First-principles data

rev-vdW-DF2 run on a 5-layer stack of MoS2 in AbA BaB AcA CbC BcB stacking, sites lettered from the bottom, anions in capitals (remark: not checked against measurements) finished: lattice constant (fixed at the lone layer's) = 3.163 Å, interlayer binding energy (per interface) = 22.72 meV/Å², electrostatic potential step (vacuum above minus below) = -126.6 mV, out-of-plane 2D polarization (positive upward) = -1.121 pC/m
rev-vdW-DF2 run on bilayer α-In2Se3 (tetrahedral sides facing away from each other) sliding from AbBcA BaCcB to AbBcA CbAaC stacking, compressive normal stress of 8 GPa across the layers, letters run bottom to top, capital letters denote anions (remark: not checked against measurements; a layer's own planes slip at some shifts, so it may keep its form only by symmetry; the stacking is a saddle in r2SCAN+rVV10 once the layers' own planes may shear) finished: lattice constant (fixed at the lone layer's) = 4.057 Å
rev-vdW-DF2 run on 7-layer stack of BN in Ab Bc Ca Ab Bc Ca Ab stacking, stacking sequence read from the bottom up, capital letters denote anions (remark: not checked against measurements) finished: lattice constant (fixed at the lone layer's) = 2.509 Å, interlayer binding energy (per interface) = 21.47 meV/Å², electrostatic potential step (vacuum above minus below) = 842.7 mV, out-of-plane 2D polarization (positive upward) = 7.461 pC/m
rev-vdW-DF2 run on parallel bilayer WSe2 on the sliding pathway with initial state AbA BcB and final state AbA CaC, compressive normal stress of 2 GPa across the layers, letters run bottom to top, capital letters denote anions (remark: not checked against measurements) finished: lattice constant (fixed at the lone layer's) = 3.299 Å, change in the electrostatic potential step (vacuum above minus below) = 157.9 mV, switchable 2D polarization (half the magnitude of the change in the vertical dipole per area) = 0.699 pC/m, 2D elastic constant C11 of one layer = 124.9 N/m, 2D elastic constant C12 of one layer = 22.6 N/m
LDA run on parallel bilayer MoSe2 on the sliding pathway with initial state AbA BcB and final state AbA CaC, biaxially strained by -1%, stacking written from the bottom layer up, anion sites capitalized (remark: not checked against measurements) finished: lattice constant (fixed at the lone layer's with this strain) = 3.212 Å, change in the electrostatic potential step (vacuum above minus below) = 128.7 mV, switchable 2D polarization (half the magnitude of the change in the vertical dipole per area) = 0.570 pC/m, sliding barrier = 19.25 meV per unit cell, sliding barrier per area = 2.155 meV/Å², peak interlayer shear stress = 594 MPa
rev-vdW-DF2 run on a bilayer of WSSe (S-W-Se from the bottom) on MoSe2 sliding from AbA BaB to AbA CbC stacking, sites lettered from the bottom, anions in capitals, strained to a common lattice (remark: not checked against measurements) finished: lattice constant = 3.261 Å, change in the electrostatic potential step (vacuum above minus below) = -16.1 mV, switchable 2D polarization (half the magnitude of the change in the vertical dipole per area) = 0.071 pC/m
LDA run on 4-layer stack of H-MoTe2 in AbA BcB CaC AbA stacking, stacking sequence read from the bottom up, capital letters denote anions (remark: not checked against measurements) finished: lattice constant (fixed at the lone layer's) = 3.465 Å, electrostatic potential step (vacuum above minus below) = -209.0 mV, out-of-plane 2D polarization (positive upward) = -1.851 pC/m
r²SCAN+rVV10 run on 2L-PtSe2 (antiparallel, AbC AcB → AbC BaC sliding), compressive normal stress of 8 GPa across the layers, letters run bottom to top, capital letters denote anions (remark: not checked against measurements) finished: lattice constant (fixed at the lone layer's) = 3.687 Å, change in the electrostatic potential step (vacuum above minus below) = -311.4 mV, switchable 2D polarization (half the magnitude of the change in the vertical dipole per area) = 1.379 pC/m, sliding barrier = 89.49 meV per unit cell, sliding barrier per area = 7.601 meV/Å², peak interlayer shear stress = 1766 MPa